HSE gives K₂CuNbSe₄ [Fddd] a calculated band gap of 1.95 eV. HSE gives BaSrBiScO₆ [F4̄3m] a calculated band gap of 3.65 eV. rev-vdW-DF2 predicts that AsHBr₂ [Cmc2₁] has a calculated band gap of 2.26 eV. HSE gives Cs₂RbLiSn₄ [Cmcm] a calculated band gap of 1.42 eV.